First-principles data

RPBE//r²SCAN+rVV10 predicts that the removal of one surface atom as GaF3(g) on GaN(10$\bar{1}$0) (one OH per top Ga, one H per top N) after HF adsorption of 6.1 nm⁻² (0.99 nm² cell) (remark: not checked against measurements; a rebuilt layer, which a real surface needn't reach; an upper bound) has a minimum removal energy over the sites sampled, any ligands coming from the surface of 3.81 eV.
r²SCAN+rVV10 predicts that the removal of one surface atom as SiO(g) on initially bare Si0.5Ge0.5(100), with buckled dimers (p(2×2)), after adsorbing 19.6 O per nm² (1.23 nm² cell) (remark: not checked against measurements; a rebuilt layer, which a real surface needn't reach; an upper bound; one random arrangement of the alloy) has a minimum removal energy over the sites sampled, any ligands coming from the surface of 5.09 eV.
rev-vdW-DF2//r²SCAN+rVV10 gives the removal of one surface atom as HfBr4(g) on initially bare monoclinic HfO2(-111), after adsorbing 5.3 HBr per nm² (1.31 nm² cell) (remark: not checked against measurements; a rebuilt layer, which a real surface needn't reach; an upper bound) a minimum removal energy over the sites sampled, any ligands coming from the surface of 5.68 eV.
rev-vdW-DF2//r²SCAN+rVV10 gives the removal of one surface atom as CBr4(g) on 4H-SiC(000$\bar{1}$)–H (one H per topmost C) after Br substitution at 12.2 sites per nm² (0.98 nm² cell) (remark: not checked against measurements; a rebuilt layer, which a real surface needn't reach; an upper bound; on the hexagonally stacked one of this polytype's two terraces) a minimum removal energy over the sites sampled, any ligands coming from the surface of 3.12 eV.